First-principles data

| Compound | Space group | Case | Functional | Calculated lowest direct band-gap energy E_dir [eV] |
|---|---|---|---|---|
| MgZnHg4Se4Te2 | Cm | at 2 GPa | hybrid DFT (HSE06) | 0.804 |